With optB88-vdW, we obtain for TaWS4 (P-6m2) an electronic density of states near the Fermi level (within about 0.2 eV) of 0.403 states/eV per atom.
With DFT-PBE, we obtain for InBC (P6_3/mmc, hexagonal) an electronic density of states near the Fermi level (within about 0.2 eV) of 0.270 states/eV per atom.
With DFT-PBE, we obtain for the yttrium tantalum boride YTaB4 (Pmmm, orthorhombic) an electronic density of states near the Fermi level (within about 0.2 eV) of 0.118 states/eV per atom.
Calculations on the W-Mo compound WMo2 (C2/m, monoclinic) (ε_biax = -2% in the (001) plane) with RPBE yield an electronic density of states near the Fermi level (within about 0.2 eV) of 0.532 states/eV per atom.
With DFT-PBEsol, we obtain for zirconium dihydride (Fm-3m, cubic) (lattice parameters set to TiH2 values) an electronic density of states near the Fermi level (within about 0.2 eV) of 0.360 states/eV per atom, a Fermi velocity averaged over the Fermi surface of 3.141 10⁵ m/s, a second-order elastic constant C11 of 232.9 GPa, a second-order elastic constant C12 of 411.4 GPa and a second-order elastic constant C44 of -85.96 GPa.
With DFT (LDA), we obtain for AgGaSeTe (P-6m2, hexagonal) an electronic density of states near the Fermi level (within about 0.2 eV) of 0.341 states/eV per atom.
With DFT-r2SCAN, we obtain for Y2MoN2O2 (P-6m2, hexagonal) (at p = 2.5 GPa) an electronic density of states near the Fermi level (within about 0.2 eV) of 0.168 states/eV per atom and a maximum local spin moment of 0.631 μB.
With DFT-PBEsol, we obtain for HfZrCN (R3m, rhombohedral) (ε_biax = -1.6% in the (0001) plane) an electronic density of states near the Fermi level (within about 0.2 eV) of 0.242 states/eV per atom, a Fermi velocity averaged over the Fermi surface of 8.517 10⁵ m/s, an energy difference ΔE with respect to the unstrained lattice of 10.88 meV atom⁻¹ and an avg. in-plane stress (+ = tension) of -9.162 GPa.
Calculations on RuIr2 (Amm2) with DFT-PBEsol yield an electronic density of states near the Fermi level (within about 0.2 eV) of 0.991 states/eV per atom.
Calculations on the Au-Ag-In-Sn compound AuAgIn2Sn6 (C2, monoclinic) (lattice parameters set to AuCuIn2Sn6 values) with PBE+rVV10L (remark: doubtful) yield an electronic density of states near the Fermi level (within about 0.2 eV) of 0.409 states/eV per atom.
Calculations on NbMoCSi (R3m) (-3.6% biaxial strain in the (11-20) plane) with DFT (LDA) yield an electronic density of states near the Fermi level (within about 0.2 eV) of 0.743 states/eV per atom and a Fermi velocity averaged over the Fermi surface of 3.712 10⁵ m/s.
With PBEsol+D4, we obtain for the gold thallium telluride AuTlTe2 (I-4m2, tetragonal) (ε_biax = -2.25% in the (001) plane) (remark: doubtful: the average over energy may be far from the value at the Fermi level itself, and can even change the other way) an electronic density of states near the Fermi level (within about 0.2 eV) of 0.454 states/eV per atom.
Calculations on InGaNAs (R3m, rhombohedral) (+2.25% shear deformation between [0001] and [1-100]) with DFT-PBEsol yield an electronic density of states near the Fermi level (within about 0.2 eV) of 0.328 states/eV per atom, an energy difference ΔE with respect to the unstrained lattice of 0.491 meV atom⁻¹ and a shear stress of 0.381 GPa.
Calculations on RuPd2NiSi2 (P3m1) with DFT-PBEsol yield an electronic density of states near the Fermi level (within about 0.2 eV) of 0.508 states/eV per atom.
Calculations on tungsten diboride (R-3m, rhombohedral) with revPBE yield an electronic density of states near the Fermi level (within about 0.2 eV) of 0.297 states/eV per atom.
Calculations on ZnSiSb2 (P3m1) with DFT-PBEsol yield an electronic density of states near the Fermi level (within about 0.2 eV) of 0.293 states/eV per atom and a Fermi velocity averaged over the Fermi surface of 3.963 10⁵ m/s.
With DFT-r2SCAN, we obtain for the rhenium boride Re3B (Cmcm, orthorhombic) an electronic density of states near the Fermi level (within about 0.2 eV) of 0.524 states/eV per atom.
With PBEsol+SOC, we obtain for the La-Pd compound LaPd2 (P6/mmm, hexagonal) an electronic density of states near the Fermi level (within about 0.2 eV) of 0.626 states/eV per atom and a Fermi velocity averaged over the Fermi surface of 4.051 10⁵ m/s.
Calculations on the Mn-Fe-Co compound Mn2FeCo (Pmm2, orthorhombic) (-1% [001] uniaxial strain) with DFT (LDA) (remark: doubtful) yield an electronic density of states near the Fermi level (within about 0.2 eV) of 1.164 states/eV per atom and a Fermi velocity averaged over the Fermi surface of 2.729 10⁵ m/s.
With DFT-PBE, we obtain for a two-dimensional crystal of NiOCl (lattice parameters set to CrOCl values) an electronic density of states near the Fermi level (within about 0.2 eV) of 0.798 states/eV per atom.
Calculations on the chromium vanadium oxide CrVO3 (R-3, rhombohedral) with DFT-PBE yield an electronic density of states near the Fermi level (within about 0.2 eV) of 0.527 states/eV per atom, a DOS spin polarization near E_F of -99.86 % and a maximum local spin moment of 2.533 μB.
With DFT (LDA), we obtain for SnNbS2Se2 (P3m1, trigonal) an electronic density of states near the Fermi level (within about 0.2 eV) of 0.523 states/eV per atom.
Calculations on the Co-Pd-Ni compound CoPdNi (P3m1, trigonal) (under biaxial strain of -3% in the (11-20) plane, other dimensions fixed) with DFT-PBE yield an electronic density of states near the Fermi level (within about 0.2 eV) of 1.191 states/eV per atom, a Fermi velocity averaged over the Fermi surface of 3.041 10⁵ m/s, a DOS spin polarization near E_F of -72.49 %, a maximum local spin moment of 1.811 μB, an energy difference ΔE with respect to the unstrained lattice of 34.13 meV atom⁻¹ and an avg. in-plane stress (+ = tension) of -15.47 GPa.
With revPBE, we obtain for the tantalum lead selenide TaPbSe2 (P-6m2, hexagonal) (at p = 4 GPa) an electronic density of states near the Fermi level (within about 0.2 eV) of 0.418 states/eV per atom and a Fermi velocity averaged over the Fermi surface of 4.997 10⁵ m/s.